r2SCAN run on PtAl2 [Fm-3m], Cl trapped at a vacancy of Al (remark: not checked against measurements; the lowest interstitial has a host atom off its site, which may take a high barrier to reach; in the undisturbed crystal it would dissolve less, bind to vacancies much more strongly and perhaps move faster) finished: log₁₀(N_vac/N_host) for a trapped Cl fraction of 0.5 at T = 100 °C = -8.1, log₁₀(N_vac/N_host) for a trapped Cl fraction of 0.5 at T = 400 °C = -4.3, log₁₀(N_vac/N_host) for a trapped Cl fraction of 0.5 at T = 800 °C = -2.6
r2SCAN+rVV10 on rescaled r2SCAN geometries run on IrO2 [P42/mnm], Cl trapped at a vacancy of Ir (remark: not checked against measurements) finished: log₁₀(N_vac/N_host) for a trapped Cl fraction of 0.5 at T = 100 °C = -54.4, log₁₀(N_vac/N_host) for a trapped Cl fraction of 0.5 at T = 400 °C = -30.0, log₁₀(N_vac/N_host) for a trapped Cl fraction of 0.5 at T = 800 °C = -18.8
PBEsol on rescaled r2SCAN geometries run on silver [Fm-3m, #225], Cl bound to a monovacancy (remark: not checked against measurements) finished: log₁₀(N_vac/N_host) for a trapped Cl fraction of 0.5 at T = 100 °C = -44.0, log₁₀(N_vac/N_host) for a trapped Cl fraction of 0.5 at T = 400 °C = -24.8, log₁₀(N_vac/N_host) for a trapped Cl fraction of 0.5 at T = 800 °C = -15.9
r2SCAN run on Ti5Si3 [P63/mcm], Cl trapped at a vacancy of Ti, the lowest of the inequivalent Ti sites (remark: not checked against measurements; includes the vacancy's move to another kind of site; a site further from the vacancy may bind it more) finished: log₁₀(N_vac/N_host) for a trapped Cl fraction of 0.5 at T = 100 °C = -1.9, log₁₀(N_vac/N_host) for a trapped Cl fraction of 0.5 at T = 400 °C = -1.7, log₁₀(N_vac/N_host) for a trapped Cl fraction of 0.5 at T = 800 °C = -1.7